When Sn5GeSi2C2 (space group Cm) is calculated with HISS, the V/N is 21.8 Å3/atom.
We ran PBEsol+D3(BJ) on BeZnS2 (space group P-4m2) (at 6 GPa) and found that its V/N is 15.3 Å3/atom.
When barium gold phosphide (Ba2AuP) (space group Fm-3m) is calculated with MACE-MPA-0 (machine-learned potential), the V/N is 31.4 Å3/atom.
We ran DFT (r2SCAN) on ordered Mg0.25Cd0.75Te (space group P3m1) (+1% axial strain in the [1-100] direction) and found that its V/N is 35.0 Å3/atom.
We ran r2SCAN+D3(BJ) on Zr3Sn2S5Se5 (space group P3m1) and found that its V/N is 24.3 Å3/atom.
We ran DFT (r2SCAN) on lanthanum indium telluride (LaInTe2) (space group R3m) (+1% axial strain in the [11-20] direction) and found that its V/N is 38.3 Å3/atom.
When TiHf3SSe7 (space group P3m1) is calculated with DFT-LDA, the V/N is 22.0 Å3/atom.
When palladium silver antimonide (Pd2AgSb) (space group Fm-3m) is calculated with GAM, the V/N is 17.7 Å3/atom.
When strontium hafnium sulfide (Sr2HfS4) (space group Pbam) is calculated with PET-OMat-S (machine-learned potential), the V/N is 25.2 Å3/atom.
When ScTiAl6 intermetallic (space group P-6m2) is calculated with optB86b-vdW, the V/N is 16.4 Å3/atom.
When Al3N2Sb (space group P3m1) is calculated with PET-OMAD-S (machine-learned potential), the V/N is 15.0 Å3/atom.
We ran hybrid DFT (HSE06) on Mg3CdSSeTe2 (space group Cm) and found that its V/N is 29.3 Å3/atom.
When GaIBr (space group C2/m) is calculated with vdW-DF-cx, the V/N is 36.6 Å3/atom.
We ran SOGGA11 on tantalum arsenide (space group I4_1md) and found that its V/N is 18.0 Å3/atom.
When nickel phosphorus triselenide (space group C2/m) ((001)-plane biaxial strain: +2.4%) is calculated with rVV10 (remark: not the ground state), the V/N is 22.7 Å3/atom.
We ran DFT (r2SCAN) on Ta3Co (space group P4/mmm) and found that its V/N is 16.0 Å3/atom.